First-principles data

Sr3Au4In7 (C2/m)
functional: DFT (r2SCAN)
elastic constant C46: -0.2 GPa

TiHfMnO₆ (P4₂nm)
functional: r²SCAN+U
elastic constant C11: 297 GPa
elastic constant C12: 203 GPa
elastic constant C13: 155 GPa
elastic constant C33: 477 GPa
elastic constant C44: 120 GPa
elastic constant C66: 226 GPa

La4As3P (Cmmm)
functional: r²SCAN+rVV10
elastic constant C44: 33.6 GPa
elastic constant C55: 71.7 GPa
elastic constant C66: 33.6 GPa

BaMnAs₂O₈ (C2/m)
functional: r²SCAN+U
elastic constant C46: -11.0 GPa

Sr2CoRuO6 (C2/m)
functional: r²SCAN+U
elastic constant C46: -11.9 GPa

SnTi₃C (Cmcm)
functional: DFT (r2SCAN)
elastic constant C44: 96.1 GPa
elastic constant C55: 103 GPa
elastic constant C66: 98.7 GPa

BiAsS₃ (Pnma)
functional: r²SCAN+rVV10
elastic constant C44: 9.7 GPa
elastic constant C55: 8.1 GPa
elastic constant C66: 22.0 GPa

Cr₂CaF₁₂ (P1̄)
functional: r²SCAN+U+rVV10
elastic constant C45: 4.5 GPa
elastic constant C46: 0.4 GPa
elastic constant C56: -4.2 GPa

Mg₇La₄Si₆ (C2/m)
functional: DFT (r2SCAN)
elastic constant C44: 50.5 GPa
elastic constant C55: 41.0 GPa
elastic constant C66: 53.5 GPa
elastic constant C15: 11.5 GPa
elastic constant C25: -5.7 GPa
elastic constant C35: -0.4 GPa

TiInF₄ (C2/c)
functional: r²SCAN+U
elastic constant C44: 44.4 GPa
elastic constant C55: 20.4 GPa
elastic constant C66: 21.2 GPa
elastic constant C15: 3.4 GPa
elastic constant C25: -2.2 GPa
elastic constant C35: -9.6 GPa

CsGdC₂O₆ (P1̄)
functional: DFT (r2SCAN)
elastic constant C44: 27.8 GPa
elastic constant C55: 30.7 GPa
elastic constant C66: 20.3 GPa
elastic constant C14: -8.8 GPa
elastic constant C15: 4.2 GPa
elastic constant C16: 1.6 GPa

Mo₅AlMg₃NaO₂₀ (P1̄)
functional: DFT (r2SCAN)
elastic constant C11: 163 GPa
elastic constant C12: 41.3 GPa
elastic constant C13: 30.3 GPa
elastic constant C22: 143 GPa
elastic constant C23: 36.4 GPa
elastic constant C33: 113 GPa

PtNi₆Co₂ (C2/m)
functional: DFT (r2SCAN)
elastic constant C11: 349 GPa
elastic constant C12: 187 GPa
elastic constant C13: 133 GPa
elastic constant C22: 295 GPa
elastic constant C23: 188 GPa
elastic constant C33: 342 GPa

ZrOSCl₆ (P2₁/c)
functional: r²SCAN+rVV10
remark: elastically unstable
elastic constant C46: -0.9 GPa

Cu2Te2O5Cl2 (P-4)
functional: DFT (r2SCAN)
elastic constant C11: 42.4 GPa
elastic constant C12: 9.9 GPa
elastic constant C13: 17.7 GPa
elastic constant C33: 104 GPa
elastic constant C44: 18.0 GPa
elastic constant C66: 15.3 GPa

Ba2BiIrO6 (P-1)
functional: DFT (r2SCAN)
elastic constant C11: 197 GPa
elastic constant C12: 101 GPa
elastic constant C13: 107 GPa
elastic constant C22: 200 GPa
elastic constant C23: 114 GPa
elastic constant C33: 199 GPa

VFeTe₃ (P2₁/m)
functional: r²SCAN+rVV10
elastic constant C44: 23.2 GPa
elastic constant C55: 17.9 GPa
elastic constant C66: 12.7 GPa
elastic constant C15: -4.2 GPa
elastic constant C25: 0.2 GPa
elastic constant C35: -14.3 GPa

SnMoHf (I4mm)
functional: DFT (r2SCAN)
elastic constant C11: 251 GPa
elastic constant C12: 104 GPa
elastic constant C13: 108 GPa
elastic constant C33: 268 GPa
elastic constant C44: 91.1 GPa
elastic constant C66: 102 GPa

MnIn5 (I4/mcm)
functional: DFT (r2SCAN)
elastic constant C11: 61.8 GPa
elastic constant C12: 32.6 GPa
elastic constant C13: 37.9 GPa
elastic constant C33: 84.8 GPa
elastic constant C44: 15.3 GPa
elastic constant C66: 15.9 GPa

GdSO₅H (P2₁/c)
functional: DFT (r2SCAN)
elastic constant C11: 157 GPa
elastic constant C12: 51.3 GPa
elastic constant C13: 87.2 GPa
elastic constant C22: 175 GPa
elastic constant C23: 72.5 GPa
elastic constant C33: 95.2 GPa

Mo₂BiAgO₈ (I4̄)
functional: DFT (r2SCAN)
elastic constant C16: 12.9 GPa

Ba2MgIn2As4 (C2/m)
functional: r²SCAN+rVV10
elastic constant C44: 20.2 GPa
elastic constant C55: 22.1 GPa
elastic constant C66: 21.3 GPa
elastic constant C15: -2.5 GPa
elastic constant C25: 2.6 GPa
elastic constant C35: 2.7 GPa

BiTi₃ (Pm3̄n)
functional: DFT (r2SCAN)
elastic constant C11: 222 GPa
elastic constant C12: 52.7 GPa
elastic constant C44: 40.7 GPa

Ni₂Sc₇S₂ (Imm2)
functional: DFT (r2SCAN)
elastic constant C11: 149 GPa
elastic constant C12: 65.5 GPa
elastic constant C13: 63.6 GPa
elastic constant C22: 165 GPa
elastic constant C23: 52.5 GPa
elastic constant C33: 124 GPa